Simulation summary

When SrZrO2I2 [P4mm] is calculated with PBE+D3(BJ), the theoretical smallest direct gap is 2.078 eV.

We ran SevenNet-l3i5 (machine-learned potential) on magnesium cadmium zinc oxide (MgCd3Zn2O6) [P3m1] and found that its ΔH_f is -1.4 eV atom⁻¹.

When the Fe-Rh-Pt-Al compound FeRhPtAl [Pmmm] (at 4.5 GPa) is calculated with optB88-vdW, the cell volume per atom is 14 Å3/atom.

When Ga2NAs [R3m] is calculated with GGA-PBE, the electronic density of states near the Fermi level (within about 0.2 eV) is 0.135 states/eV per atom and the mean carrier speed at the Fermi energy is 3.917 10⁵ m/s.